Computed values

Within LAK on r2SCAN geometries, an O atom (bonded to 3 In and 1 Ga; 2.70 Å from the defect) at an O vacancy (charge +2; the missing O was bonded to 3 In and 1 Zn; nearest metals In at 2.1 Å, Zn at 2.1 Å, In at 2.3 Å, In at 2.7 Å and In at 3.3 Å) in a-In–Ga–Zn–O with cation ratio In:Ga:Zn = 2:1:2 (remark: such values missed their lab check; a learned potential made the glass) is found to have a quadrupole coupling C_Q of ¹⁷O of 2.54 MHz.

An O atom (bonded to 1 Ga and 2 Zn at 1.88 to 1.91 Å) in a-In–Ga–Zn–O with cation ratio In:Ga:Zn = 2:1:1 (defect-free, quenched sample 5) was studied in HSE06 on r2SCAN geometries (remark: such values missed their lab check; a learned potential made the glass), where its quadrupole coupling C_Q of ¹⁷O equals 4.95 MHz.

Within r2SCAN with semicore states, an O atom (bonded to 2 In, 1 Ga and 1 Zn at 1.92 to 2.28 Å) in InGaZnO$_4$ quenched into the amorphous state at 270 K ps⁻¹ (defect-free, quenched sample 8) (remark: such values missed their lab check; a learned potential made the glass) is found to have a quadrupole coupling C_Q of ¹⁷O of 3.05 MHz.

Within LAK on r2SCAN geometries, an O atom (bonded to 3 In and 1 Ga; to 2 In and 1 Ga without the defect; 3.38 Å from the defect) at an O vacancy (charge 0; the missing O was bonded to 2 In and 1 Ga; nearest metals In at 1.6 Å, In at 1.8 Å, Ga at 2.8 Å, In at 3.2 Å and In at 3.9 Å) in a-In–Ga–Zn–O with cation ratio In:Ga:Zn = 4:1:1 (remark: such values missed their lab check; a learned potential made the glass; includes a lasting rearrangement of the glass) is found to have a quadrupole coupling C_Q of ¹⁷O of -3.54 MHz.

An O atom (bonded to 1 In, 1 Ga and 1 Zn at 1.80 to 2.10 Å) in amorphous In-Ga-Zn oxide (In:Ga:Zn = 2:3:1) (defect-free, quenched sample 1) was studied in HSE06 on r2SCAN geometries (remark: such values missed their lab check; a learned potential made the glass), where its quadrupole coupling C_Q of ¹⁷O equals 5.36 MHz.

An O atom (bonded to 1 In and 2 Ga; 2.81 Å from the defect) at interstitial H (charge -1; as H on metal; nearest metals In at 1.9 Å, Ga at 2.4 Å, In at 2.6 Å, Ga at 2.9 Å and In at 3.0 Å) in amorphous In-Ga oxide (In:Ga = 2:1) was studied in r2SCAN meta-GGA (remark: such values missed their lab check; a learned potential made the glass; usually not the lowest form at this charge), where its quadrupole coupling C_Q of ¹⁷O equals -4.52 MHz and its field-gradient asymmetry η equals 0.85.

An O atom (of a hydroxyl; neighbours Ga at 1.89 Å (which has 5 O), Ga at 1.90 Å (5 O); H at 1.004 Å; 1.0 Å from the defect) at interstitial H (charge +1; as a hydroxyl; nearest metals Zn at 2.4 Å, Ga at 2.6 Å, Ga at 2.6 Å, Zn at 2.8 Å and Zn at 2.8 Å) in Ga-Zn-O in the amorphous phase (Ga:Zn at. ratio 5:1) was studied in LAK on r2SCAN geometries (remark: such values missed their lab check; a learned potential made the glass; the sign means little, as η is near 1), where its quadrupole coupling C_Q of ¹⁷O equals -5.55 MHz and its field-gradient asymmetry η equals 0.90.

An O atom (bonded to 3 In; 2.62 Å from the defect) at an O vacancy (charge +2; the missing O was bonded to 4 In; nearest metals In at 2.2 Å, In at 2.5 Å, In at 2.9 Å, In at 3.0 Å and In at 3.6 Å) in a-In$_2$O$_3$ was studied in LAK on r2SCAN geometries (remark: such values missed their lab check; a learned potential made the glass), where its quadrupole coupling C_Q of ¹⁷O equals 5.61 MHz.

An O atom (bonded to 2 In and 2 Zn at 2.01 to 2.19 Å) in In-Zn-O in the amorphous phase (In:Zn at. ratio 1:1) (defect-free, quenched sample 1) was studied in r2SCAN meta-GGA (remark: such values missed their lab check; a learned potential made the glass), where its quadrupole coupling C_Q of ¹⁷O equals 2.55 MHz and its field-gradient asymmetry η equals 0.31.

Within HSE06 on r2SCAN geometries, an O atom (bonded to 2 In and 2 Ga; 2.71 Å from the defect) at an O vacancy holding one H (charge -1; as H on metal; the missing O was bonded to 1 In and 2 Ga; nearest metals Ga at 1.9 Å, Ga at 2.0 Å, In at 2.2 Å, In at 3.1 Å and Ga at 3.2 Å) in In-Ga-O in the amorphous phase (In:Ga at. ratio 1:1) (remark: such values missed their lab check; a learned potential made the glass; it may ionize in a larger cell; metals trap two of the electrons, and in HSE06 such forms are almost never as stable as charge +1) is found to have a quadrupole coupling C_Q of ¹⁷O of -1.69 MHz.

Within r2SCAN meta-GGA, an O atom (bonded to 2 In and 2 Zn at 1.99 to 2.18 Å) (the lower in coupling of 2 such) in In-Zn-O in the amorphous phase (In:Zn at. ratio 1:3) (defect-free, quenched sample 3) (remark: such values missed their lab check; a learned potential made the glass) is found to have a quadrupole coupling C_Q of ¹⁷O of -1.90 MHz and a field-gradient asymmetry η of 0.84.

An O atom (bonded to 4 Zn; 2.73 Å from the defect) at interstitial H (charge +1; as a hydroxyl; nearest metals Zn at 2.4 Å, Zn at 2.6 Å, Zn at 2.6 Å, Zn at 2.6 Å and Zn at 2.7 Å) in amorphous Ga-Zn oxide (Ga:Zn = 1:5) was studied in HSE06 on r2SCAN geometries (remark: such values missed their lab check; a learned potential made the glass; the sign means little, as η is near 1), where its quadrupole coupling C_Q of ¹⁷O equals 1.48 MHz.

An O atom (bonded to 3 In; 3.89 Å from the defect) at interstitial H (charge +1; as a hydroxyl; nearest metals In at 2.4 Å, In at 2.6 Å, Ga at 2.6 Å, Ga at 2.6 Å and Zn at 2.7 Å) in amorphous In-Ga-Zn oxide (In:Ga:Zn = 3:2:1) was studied in LAK on r2SCAN geometries (remark: such values missed their lab check; a learned potential made the glass), where its quadrupole coupling C_Q of ¹⁷O equals 4.23 MHz.

An O atom (bonded to 3 Ga; 3.36 Å from the defect) at an O vacancy (charge 0; the missing O was bonded to 3 Ga; nearest metals Ga at 1.4 Å, Ga at 1.5 Å, Ga at 2.3 Å, Ga at 2.7 Å and Ga at 3.4 Å) in amorphous In-Ga oxide (In:Ga = 1:5) was studied in LAK on r2SCAN geometries (remark: such values missed their lab check; a learned potential made the glass; includes a lasting rearrangement of the glass; the sign means little, as η is near 1), where its quadrupole coupling C_Q of ¹⁷O equals 4.99 MHz.

Within HSE06 on r2SCAN geometries, an O atom (bonded to 1 In and 3 Zn; 2.67 Å from the defect) at interstitial H (charge -1; as H on metal; nearest metals Zn at 1.8 Å, In at 1.9 Å, Ga at 2.7 Å, In at 3.2 Å and Ga at 3.2 Å) in a-In–Ga–Zn–O with cation ratio In:Ga:Zn = 1:3:2 (remark: such values missed their lab check; a learned potential made the glass; usually not the lowest form at this charge) is found to have a quadrupole coupling C_Q of ¹⁷O of -2.60 MHz.

An O atom (bonded to 3 In; 2.97 Å from the defect) at an O vacancy holding two H (charge 0; as two H on metals; the missing O was bonded to 3 In and 1 Zn; nearest metals In at 1.9 Å, In at 2.5 Å, In at 2.5 Å, Zn at 2.6 Å and In at 3.6 Å) in a-In–Ga–Zn–O with cation ratio In:Ga:Zn = 5:1:3 was studied in HSE06 on r2SCAN geometries (remark: such values missed their lab check; a learned potential made the glass), where its quadrupole coupling C_Q of ¹⁷O equals 5.06 MHz.